Task: estimate the r2SCAN result for InAl5(110) in P4/mmm (8.3 Å film).
Answer: work function Φ 4.28 eV